Simulation summary

With BEEF-vdW, we obtain for AgNiRhRu₃ in No. 38 an energy of formation of 0.48 eV per atom.
With BEEF-vdW, we obtain for Co₆NiSi₂Ta₂ in No. 156 a calculated band gap of 0.00 eV.
Calculations on Lu₂O₇TaY in No. 63 ((001)-plane biaxial strain: +2.25%) with HSE06 hybrid DFT yield a calculated band gap of 5.00 eV.
With GGA-PBEsol, we obtain for AlIrSrTi in No. 216 (remark: doubtful: the gap is so narrow that the bands may be inverted) a mean electron mass of 0.29 electron masses.